PBEsol predicts that YZrF6 in Fm-3m has an average DOS within approximately ±0.2 eV of the Fermi level of 0.849 states/eV per atom. PET-OMat-S (machine-learned potential) predicts that MgCd₂HgS₄ (magnesium cadmium mercury sulfide) in I-42m, No. 121 (+1% biaxial strain parallel to (001)) has a strain energy per atom of 0.760 meV/atom and a ⟨σ∥⟩ (tension positive) of 0.472 GPa.